PET-OMAD-S (machine-learned potential) run on Al7N3As3Sb in Imm2, No. 44 finished: bulk modulus = 103 GPa